Computed values

Task: estimate the PBE+D3(BJ) result for CuLi2F3 (Immm) (at 4.5 GPa).
Answer: conduction-band effective mass 0.72 m₀

Q: What does AM05 give for B1 InN (constrained to the ZrN lattice)?
A: The bulk modulus B0 is 238 GPa.
When unstrained InN (rocksalt, Fm-3m) is measured, the bulk modulus is 170 GPa.

Q: What does PET-OMat-S (machine-learned potential) give for Zr4Co7Ge6 (Im-3m) (-0.8% biaxial strain in the (001) plane)?
A: The average volume per atom is 14.3 Å^3/atom.

Task: estimate the HSE06@PBE result for spinel Na2MoO4.
Answer: theoretical bandgap 6.30 eV
In the lab, it shows an optical gap of 4.57 eV (absorption edge from [F(R)hv]^2 plot, UV-Vis diffuse reflectance).

Task: estimate the GGA-PBEsol result for SnCSi2S8 (#156).
Answer: formation energy 0.21 eV atom⁻¹

Task: estimate the GGA-PBE result for WVO4 (#65) (-0.5% biaxial strain parallel to (010)).
Answer: average volume per atom 10.8 Å^3/atom

Q: What does GGA-PBEsol give for TiNb2MoN4 (P3m1) (-0.5% biaxial strain in the (11-20) plane)?
A: The average DOS within approximately ±0.2 eV of the Fermi level is 0.382 states/eV per atom, the ΔE vs. the undeformed cell is 1.042 meV per atom and the mean in-plane stress σ∥ (positive = tensile) is -3.327 GPa.

Task: estimate the GGA-PBEsol result for α-quartz SiO2 (#154) (-1% biaxial strain parallel to (0001)).
Answer: minimum optical phonon frequency ω_min at the Γ point (imaginary modes negative) 125.3 cm⁻¹

Q: What does GGA-PBE give for Mn3NiN (#123) (under uniaxial strain of -0.5% in the [110] direction)?
A: The average DOS within approximately ±0.2 eV of the Fermi level is 0.859 states/eV per atom, the spin polarization P close to the Fermi level is 55.11 % and the highest spin magnetic moment among all atomic sites is 3.399 μB.

Task: estimate the PET-OMAD-S (machine-learned potential) result for VNbCN (#123).
Answer: average volume per atom 9.8 Å^3/atom

Task: estimate the SevenNet-l3i5 (machine-learned potential) result for WMoAl10 (P312) (-2% biaxial strain in the (10-10) plane).
Answer: average volume per atom 15.3 Å^3/atom

Q: What does GGA-PBEsol give for Ag2H2OTe (Pm)?
A: The formation energy is -0.18 eV atom⁻¹.

Q: What does PET-MAD-S 1.6 (machine-learned potential) give for ordered AlP0.5Sb0.5 (#160) (-1.6% biaxial strain parallel to (0001))?
A: The average volume per atom is 24.2 Å^3/atom.

Q: What does HSEsol give for h-BaTiO3?
A: The theoretical bandgap is 3.28 eV.
Measurements on BaTiO3 (P4mm) find a band gap of 3.3 eV (n-type).

Q: What does optB86b-vdW give for SrPbNb2O6 (#123)?
A: The average DOS within approximately ±0.2 eV of the Fermi level is 0.319 states/eV per atom.

Q: What does GGA-PBEsol give for a 2D form of NiSbS3?
A: The conduction band minimum below the vacuum level is 4.68 eV.